formula  system  method  remark  thermodynamic energy threshold E_thr at 0 K [eV]
gas-phase ion-pair formation e⁻ + TiCl3(NEt2) → TiCl3⁻ + NEt2⁺ (rearranged) + e⁻  -  r²SCAN-D4//ωB97X-D3(BJ)  not checked against measurements  6.60
the gas-phase dissociative ionization e⁻ + HNEt2 → CH3CH2NHCH2CH2 + H⁺ + 2 e⁻  parent molecule: diethylamine  B2GP-PLYP-D3(BJ)//ωB97X-D3(BJ)  this method's mean absolute error is over its lab check's limit  17.80
gas-phase dissociative ionization e⁻ + SnCl3(OSiMe3) → SnCl3⁺ + OSiMe3 + 2 e⁻  -  PBE0-D3(BJ)//ωB97X-D3(BJ)  not checked against measurements  12.39
I-atom loss on electron ionization of gaseous AlBrI2 (products: AlBrI⁺ + I + 2 e⁻)  -  B2GP-PLYP-D3(BJ)//ωB97X-D3(BJ)  not checked against measurements  10.66
gas-phase dissociative ionization e⁻ + ScMe2(OH) → ScMe2⁺ + OH + 2 e⁻  -  CCSD(T)//ωB97X-D3(BJ)  not checked against measurements  11.81
dissociative electron capture by gaseous TaCl3Br2 to give TaCl2Br2⁻ and atomic chlorine  -  ωB97M-V//ωB97X-D3(BJ)  not checked against measurements  1.39
electron-induced heterolytic dissociation Pt(CO)2(OH2) → Pt(CO)2⁻ + H2O⁺ in the gas phase  -  B2GP-PLYP-D3(BJ)//ωB97X-D3(BJ)  not checked against measurements  11.72
gas-phase dissociative electron attachment e⁻ + BMeBr2 → BBr2 + CH3⁻  -  B2GP-PLYP-D3(BJ)//ωB97X-D3(BJ)  not checked against measurements  4.44
the gas-phase dissociative electron attachment e⁻ + C2H5Cl → CH2Cl + CH3⁻  parent molecule: chloroethane  B2GP-PLYP-D3(BJ)//ωB97X-D3(BJ)  not checked against measurements  3.73
gas-phase ion-pair formation e⁻ + HfCl2(OMe)2 → HfCl2(OMe)⁺ + OCH3⁻ + e⁻  -  r²SCAN-D4//ωB97X-D3(BJ)  not checked against measurements  10.79
gas-phase ion-pair formation e⁻ + SiMe3(NiPr2) → SiMe3⁻ + NiPr2⁺ (rearranged) + e⁻  -  PBE0-D3(BJ)//ωB97X-D3(BJ)  not checked against measurements  8.16
process FeH2(CO)4(g) + e⁻ → FeH(CO)4(g) + H⁺(g) + 2e⁻  -  ωB97M-V//ωB97X-D3(BJ)  not checked against measurements  16.21
gas-phase dissociative electron attachment e⁻ + SiF(OEt) → SiF + OEt⁻  -  CCSD(T)//ωB97X-D3(BJ)  not checked against measurements  3.36
Cl-atom loss on electron ionization of gaseous LaOCl (products: LaO⁺ + Cl + 2 e⁻)  -  r²SCAN-D4//ωB97X-D3(BJ)  not checked against measurements  10.20
gas-phase dissociative electron attachment e⁻ + HfMeCl3 → HfMeCl2⁻ + Cl  -  CCSD(T)//ωB97X-D3(BJ)  not checked against measurements  4.21
dissociative electron capture by gaseous BH2F to give BHF⁻ and atomic hydrogen  -  CCSD(T)//ωB97X-D3(BJ)  not checked against measurements  4.12